r2SCAN+rVV10 predicts that the reaction SiH3Cl(g) → SiH3* + Cl* (dissociative adsorption) at the two atoms of the upper terrace's last dimer (bare Si and bare Si) on otherwise H-saturated Si(001)(2×1) containing rebonded SB steps (lateral cell area of 4.73 nm²) (remark: not checked against measurements) has an adsorption energy before reaction (negative if bound) of -0.28 eV and a reaction energy (from the separated reactants to the product) of -2.33 eV.

r2SCAN + T-matrix and Boltzmann transport predicts that N_O in tetragonal germania (neutral spin-1/2 center, direction-averaged) (remark: this method missed its lab check; leaves out scattering by the defect's spin or reorientation) has a threshold defect concentration (lowering the lattice thermal conductivity at 300 K by 10%) of 4.7e+20 cm⁻³.

r2SCAN on r2SCAN+rVV10 geometries predicts that a surface Mo atom (bonded to 10 Mo, and to N of the adsorbate; 0.1 Å above the adsorbate-free surface's top heavy atom) beside intact adsorbed SiMe3(NMe2) on bare Mo(110) surface (coverage 0.89 × 10¹⁴ cm⁻²) (remark: at best metastable, as a reacted form is lower) has a Bader charge of Mo (ground state) of 0.16 e and a Bader charge of Mo (with the core hole, counting its charge) of -0.27 e.

transition-state theory on r2SCAN+rVV10 predicts that the reaction O-H* + HfI4 → O-HfI3* + HI on amorphous SiO2 surface bearing 4.1 OH groups per nm² (1.45 nm² supercell, gas pressure 10 Pa) (remark: this method missed its lab check on sticking probabilities; one patch of a glass that a learned potential made; the adsorbed and transition states count from slightly different forms of the surface; the slab has a lower form) has a Arrhenius activation energy of the reaction from the adsorbed state (250 °C) of 0.41 eV, a log10 of the prefactor of the reaction from the adsorbed state in s⁻¹ (250 °C) of 13.8 and a log10 of the rate constant of the reaction from the adsorbed state in s⁻¹ (250 °C) of 9.8.

HSE06 on r2SCAN geometries gives Zn interstitial in a-ZrO2 (averaged over the lowest-energy site in each cell) (remark: not checked against measurements; a learned potential made the glass; charge or spin leaves the guest in some cells; a charge between them is left out, as it didn't stay on the guest) a transition level above valence band (+2/0) of 4.19 eV.

LAK ΔSCF on r2SCAN geometries gives an O atom (neighbours Ga at 1.91 Å (which has 5 O), Zn at 2.01 Å (4 O), In at 2.17 Å (5 O), In at 2.21 Å (5 O); 2.6 Å from the defect) at an O vacancy (charge +2; the missing O was bonded to 2 In, 1 Ga and 1 Zn; nearest metals In at 2.3 Å, Zn at 2.4 Å, In at 2.5 Å, Ga at 2.8 Å and Zn at 3.3 Å) in am-InGaZnO4 (remark: not checked against measurements; a learned potential made the glass; without the cell's charged background, about 0.2 eV higher per unit of positive charge) a core-level O 1s binding-energy shift (relative to its element's mean in the defect-free film) of 1.14 eV.

optB88-vdW//rev-vdW-DF2 gives CH3NCH2/TiN(100) with mixed N/Ti termination (remark: the same calculation in rev-vdW-DF2 missed its lab check) an adsorption energy (negative if bound) of -1.13 eV and a formation energy (against CH4(g), NH3(g) and H2(g)) of 1.92 eV.

LC-ωPBE-D3(BJ)/SMD//B3LYP-D4 predicts that the H2PO4⁻-induced splitting of the Si–N bond of the water-solvated silicon nitride cluster Si(NHSiH3)3-NH2 (3 additional explicit water molecules, 1 M etchant, associative mechanism) (remark: this method missed its lab check) has a Gibbs energy of the reactant complex relative to the separated reactants (25 °C) of 11.4 kJ/mol, a Gibbs energy of the first transition state relative to the separated reactants (Si-O forms, 25 °C) of 34.7 kJ/mol, a Gibbs energy of the intermediate relative to the separated reactants (adduct, 25 °C) of -15.4 kJ/mol, a Gibbs energy of the second transition state relative to the separated reactants (Si-N breaks, 25 °C) of -8.7 kJ/mol and a Gibbs energy of the product complex relative to the separated reactants (25 °C) of -58.7 kJ/mol.

r2SCAN predicts that orthorhombic antipolar HfO2 (space group No. 61, Pbca) containing titanium on 6.25% of its cation sites (polar-phase (111) in-plane lattice, ε∥ = 0%, this phase in its lowest-energy epitaxial orientation, single quasirandom Hf30Ti2O64 supercell) (remark: not checked against measurements) has an energy relative to the polar Pca21 film of -11.4 meV per formula unit.

r2SCAN-D4//PBE0-D3(BJ) gives the gas-phase reaction AlH3(AsH3) → AlH3 + AsH3 (remark: this method missed its lab check) a bond dissociation enthalpy at 298 K of 51.0 kJ/mol.

r2SCAN+rVV10 predicts that OH on fluorinated monoclinic HfO2(001) with F_br at 7.6 nm⁻² (coverage 0.95 × 10¹⁴ cm⁻², molecular state) (remark: one of several forms of this termination; the surface is metastable, as it has a lower form) has a net Bader charge on the adsorbate of -0.28 e, a vacuum level shift on adsorption of -0.28 eV and a magnitude of the adsorbate's Hirshfeld spin moment of 0.55 μB.

r2SCAN+rVV10 predicts that a single W adatom on W(110) with Ge in a quarter of its top layer (remark: the added element's arrangement is assumed) has a distance to the nearest W atom (at its lowest site) of 2.44 Å, a height above the clean surface's outermost atom (at its lowest site) of 1.29 Å, a Bader charge (at its lowest site) of -0.16 e and a magnitude of its Hirshfeld spin moment (at its lowest site) of 0.00 μB.

r2SCAN with semicore states gives an In atom (bonded to 6 O at 2.14 to 2.45 Å) in amorphous indium gallium oxide with an atomic In:Ga ratio of 2:1 (defect-free, melt-quenched sample 2) (remark: such values missed their lab check, which had only other elements; a learned potential made the glass; the sign means little, as η is near 1) a quadrupole coupling C_Q of ¹¹⁵In of -202 MHz.

PBEsol on HSE06 geometries gives the V_Hf-V_O complex in hafnium orthosilicate (HfSiO4) (space group I4_1/amd) (charge -3, spin 1/2, about Cs symmetry, nucleus: O with 1 Si at 1.63 Å and 2 Hf at 2.12 to 2.26 Å, 1.63 Å from the atom with the most spin, mean of 2 alike) an isotropic ¹⁷O hyperfine coupling a of -35.5 MHz, an axial ¹⁷O hyperfine coupling b (A∥ = a + 2b) of -9.60 MHz, a quadrupole coupling eQVzz/h of ¹⁷O of -2.76 MHz and a net spin on the atom (in its Voronoi cell) of 0.059 electrons.

r2SCAN gives Si_Cu substitutional defect in amorphous Cu50Ta50 (mean of the per-site values) (remark: a learned potential made the glass) a Bader charge of Si of -0.73 e, a Bader volume of Si of 15.1 Å³, a magnetic moment of Si of 0.0 μB and a distance from Si to its nearest atom of 2.34 Å.

optB88-vdW//r2SCAN+rVV10 gives the reaction IiPr → C9H15N2* + H* (by C-H scission; IiPr = 1,3-diisopropylimidazol-2-ylidene) on pristine Cu(111) (slab cell with a surface area of 1.48 nm²) (remark: not checked against measurements) a reaction energy (from the separated reactants to the adsorbed products, with the surface annealed) of -1.25 eV.

RPBE on r2SCAN geometries predicts that substitutional Pd solute on the Ru site at the (0001) deformation fault (I2) in ruthenium metal (Ru) (space group P6_3/mmc) (remark: not checked against measurements; the reference site may not be converged) has a segregation energy (on the site nearest the fault plane, negative if bound) of -0.375 eV.

r2SCAN predicts that a Ga atom (neighbours O at 1.80, 1.80, 1.85 and 1.91 Å; nearest metal Zn at 2.98 Å; 2.42 Å from the defect) at interstitial H (charge +1; as a hydroxyl; nearest metals Ga at 2.4 Å, Zn at 2.5 Å, Ga at 3.2 Å, In at 3.3 Å and In at 3.6 Å) in In-Ga-Zn oxide (amorphous, 1:1:2 metal atomic ratio) (remark: not checked against measurements; a learned potential made the glass; without the cell's charged background, about 0.2 eV higher per unit of positive charge; with the core hole its sign may differ) has an initial-state Ga 1s binding-energy shift (relative to its element's mean in the defect-free film) of 0.07 eV and an initial-state Ga 1s binding-energy shift (relative to the same atom without the defect) of 0.43 eV.

ωB97M-V without VV10//ωB97X-D3(BJ) gives gaseous NiCl(NH2) (name: amidochloronickel) (remark: not checked against measurements) a mean static electronic polarizability of 8.26 Å³.

ωB97M-V/SMD//B3LYP-D4 predicts that the second transition state in the aqueous cleavage of the Si-N bond of Si(OH)3-NH2 (a cluster model of silicon nitride) by OH⁻ with N(CH3)4⁺ (3 further explicit waters, etchant at 1 mol/L, its parts already together, associative path; at this point: H transfer) has a Si-N Wiberg bond order (bond to the leaving group) of 0.55, an intrinsic atomic orbital charge on the central Si of 1.83 e and an intrinsic atomic orbital charge on the leaving N of -0.91 e.

r2SCAN predicts that an In atom (with a share of the trapped electrons; neighbours O at 2.10, 2.12, 2.12 and 2.64 Å; nearest metal In at 2.88 Å; 3.46 Å from the defect) at an O vacancy holding one H (charge -1; as H on metal; the missing O was bonded to 2 In, 1 Ga and 1 Zn; nearest metals Zn at 1.9 Å, In at 2.0 Å, In at 2.5 Å, Ga at 2.6 Å and Zn at 3.2 Å) in In-Ga-Zn oxide (amorphous, 2:1:2 metal atomic ratio) (remark: not checked against measurements; a learned potential made the glass; metals trap two of the electrons, and in HSE06 such forms are almost never as stable as charge +1; without the cell's charged background, about 0.2 eV higher per unit of positive charge; with the core hole its sign may differ) has an initial-state In 1s binding-energy shift (relative to its element's mean in the defect-free film) of 0.20 eV and an initial-state In 1s binding-energy shift (relative to the same atom without the defect) of -0.01 eV.

PBEsol ΔSCF on r2SCAN+rVV10 geometries gives a C atom (in CO; bonded to O, and to Ir of the surface; one of 2 alike) of reacted Mo(CO)6 (split into C4MoO4 (on Ir) and 2 × CO (on Ir)) on bare Ir(111) surface (coverage 0.98 × 10¹⁴ cm⁻²) (remark: its lab check passed, but had no case like this; other products may be lower) a core-level C 1s binding energy (from the Fermi level, calibrated to one measured line) of 286.13 eV.

r2SCAN predicts that V_Ga in β-gallium(III) oxide (space group C2/m) (Ga site surrounded by 4 O atoms averaging 1.84 Å away, m_tot(q = -1) = 2 μB, m_tot(q = -2) = 1 μB, q = -2 not in its ground-state configuration) (remark: one charge is never the lowest (negative U); such values missed their lab check) has a relaxation energy (charge -1, from the geometry of charge -2) of 0.88 eV, a Huang Rhys factor (charge -1, from the geometry of charge -2) of 21, an effective phonon energy (charge -1, along the -1/-2 configuration coordinate) of 33 meV, a relaxation energy (charge -2, from the geometry of charge -1) of 0.80 eV, a Huang Rhys factor (charge -2, from the geometry of charge -1) of 17 and an effective phonon energy (charge -2, along the -1/-2 configuration coordinate) of 36 meV.

r2SCAN+rVV10 predicts that a free-standing (001) film of 6 cation layers cut from monoclinic (P21/c) ZrO2 (with 1 × (3 O replaced by 2 N) on each face per 27 Å² cell) (remark: not checked against measurements) has a mean cation Bader charge in cation layer 1 (counted from the surface, mean of both faces) of 2.48 e, a mean cation Bader charge in cation layer 2 (counted from the surface, mean of both faces) of 2.58 e and a mean cation Bader charge in cation layer 3 (counted from the surface, mean of both faces) of 2.68 e.

ωB97M-V/SMD//B3LYP-D4 with no outer waters predicts that the [MoF2(H2O)4]⁺ cation in water (octahedral structure, 2S + 1 = 4) has a Wiberg bond order from Mo to F of 0.55, a lowest Wiberg bond order from Mo to water of 0.29 and a highest Wiberg bond order from Mo to water of 0.33.

r2SCAN predicts that B on Si's site next to C on N's site in beta-Si3N4 (space group P63/m) (charge +1, C1 symmetry, local vibrational mode: the 2nd highest of 3) (remark: may lie within the host's longitudinal optical band) has a harmonic wavenumber of 1134 cm-1 and a harmonic wavenumber (¹⁰B in place of ¹¹B at the defect's B) of 1156 cm-1.

PBEsol (partly with r2SCAN force constants) + T-matrix and Boltzmann transport gives Be_C in 4H-silicon carbide (space group P6_3mc) (4H phase, Be displaced from the quasi-cubic C site into an interstitial-vacancy-like geometry, +4 charge state, 1×10²⁰ defects per cm³, without phonon-electron scattering, isotropic average) (remark: the same calculation in r2SCAN missed its lab check on dopants that give free carriers; the defect's scattering is probably a little low; from a small supercell, whose images affect the defect strongly) a lattice thermal conductivity at 300 K (free paths limited by boundaries to 20 nm) of 22.3 W/(m K), a lattice thermal conductivity at 300 K (free paths limited by boundaries to 100 nm) of 44.3 W/(m K) and a lattice thermal conductivity at 300 K (free paths limited by boundaries to 1000 nm) of 79.6 W/(m K).

PBEsol gives wurtzite GaN co-doped with Be (16.7% of cation sites) and Sn (16.7% of cation sites) (σ = 0, single SQS configuration, Ga32Be8Sn8N48) (remark: not checked against measurements) a lattice constant a of 3.179 Å and a lattice constant c of 5.165 Å.

r2SCAN-D4//ωB97X-D3(BJ) predicts that the gas-phase dissociative ionization e⁻ + Zr(MeCp)Me → ZrMe + MeCp⁺ + 2 e⁻ (remark: not checked against measurements; a ground state's spin is unsure) has a thermochemical threshold energy at 0 K of 12.24 eV.

r2SCAN gives the Σ9 (7 7 10)/(-1 -1 14)[1-10] asymmetric tilt grain boundary in bcc Ta (remark: not checked against measurements; may depend on the cell's size) a work of separation to the crystal's plain, relaxed faces of 4.32 J/m².

DD-PBE0 on r2SCAN geometries gives a-SiO2 with one OH per six Si and one extra Zn atom (q = +1 e, Fermi level in mid-gap, arithmetic mean over the global-minimum sites of the cells) (remark: not checked against measurements; the glass is a bond-switching model) a solution energy (against a free Zn atom) of -0.40 eV.

HSE06-D3(BJ)//r2SCAN+rVV10 gives the reaction SiH4(g) → SiH3* + H* (dissociative adsorption) at the two atoms of one dimer (bare Si and bare Si) on clean Si0.75Ge0.25(001)-2×1 (2.41 nm² cell) (remark: r2SCAN+rVV10 missed its lab check on barriers; one random arrangement of the alloy) an activation barrier (from the adsorbed state) of 0.34 eV, a transition-state energy (relative to the separated reactants) of -0.19 eV, a reverse barrier of 2.08 eV and an overall barrier (largest rise from any state to a later one) of 0.34 eV.